First-principles data

compound & space group & method & result \\
\hline
hexagonal Bi2O9Si3 & P63/m, No. 176 & DD-RSH-CAM with spin-orbit coupling & calculated bandgap difference (lowest direct − fundamental, DD-RSH-CAM) 0.00 eV \\
orthorhombic Mg3O7Ti2 & Cmc21, No. 36 & DD-r²SCANH & calculated bandgap 5.27 eV \\